First-principles data

Formula; Symmetry; System; Theory; Remark; E_vac − E_CBM [eV]
Cs4PbO3; P21; (001) surface, ending in Cs over 2 Cs, from the bulk band edges; r2SCAN+rVV10; The ionisation energy lies outside the usual range, so it may be wrong; -0.58
TlFe2S2; Cmcm; (041) slab, top layer half a plane of Tl, then S, from the bulk band edges; hybrid DFT (HSE06); -; 3.22
boron subarsenide (B6As); -; (01-12) slab, top layer 3 B, then As, from the bulk band edges; hybrid DFT (HSE06); -; 3.05
Ba(OH)Br; Pnma; (100) surface, ending in H over Ba, from the bulk band edges; DFT (r2SCAN); -; 0.26
BaLaAgTe3; Cmcm; (011) slab, top layer Ag, then Te, from the bulk band edges; r2SCAN+rVV10; -; 4.11
Hg3BeS4; I-42m; (110) surface, ending in HgBeS2 over S, from the bulk band edges; DFT (r2SCAN); -; 5.14
Sc7Cl12; R3; (11-20) surface, ending in Cl over Cl and Cl, from the bulk band edges; hybrid DFT (HSE06); -; 3.29
Sr2NbMoO6; C2/m; (100) surface, ending in Sr2O2 over 2 O, from the bulk band edges; r2SCAN+U; -; 0.89